Compound	Symmetry	System	Functional	Result	experiment
Eu8Cl15F	#6	-	HSE06	HSE06 band gap 3.34 eV	-
Ca2RhOsO6	P21/c	-	r2SCAN	E_form -2.02 eV atom⁻¹	-
K2PtC2	P-3m1	-	PBE	D_calc 4.02 g/cm^3; energy above the convex hull of competing phases -32 meV per atom; cohesion energy 4.70 eV atom⁻¹	-
layered LiCoO2	R-3m	-	r2SCAN	D_calc 5.12 g/cm^3; energy above the convex hull of competing phases -53 meV per atom; cohesion energy 4.75 eV atom⁻¹	density 5.06 g/cm³ (α-NaFeO2 type, theoretical density of the crystal)
defect chalcopyrite cadmium gallium sulfide	#82	-	HSEsol	calculated smallest direct band-gap energy Eg,dir 3.30 eV; D_calc 4.07 g/cm^3; energy above the convex hull of competing phases -30 meV per atom	smallest direct gap 3.44 eV (optical absorption), density 4.032 g/cm³ (tetragonal chalcopyrite type, calculated from lattice parameters)
palladium(III) chloride	#5	-	HSE06	calculated E_gap 1.25 eV	-
Ca2Ni4SiP3	#99	-	r2SCAN	calculated E_gap 0.00 eV	-
Li4Ni3AlO8	#12	-	r2SCAN	magnetic moment 0.19 Bohr magnetons per atom	-
Ruddlesden-Popper SrLa2Al2O7	-	-	r²SCANh	magnetic moment 0.00 Bohr magnetons per atom	-
KTaTeO6	#115	spin-unpolarized	r²SCANh	calculated smallest direct band-gap energy Eg,dir 3.00 eV; D_calc 5.49 g/cm^3	-
Cs2AgBi	#63	-	HSE06	calculated E_gap 0.00 eV	-
La3TlC	Pm-3m	-	r2SCAN	bulk modulus 59 GPa	-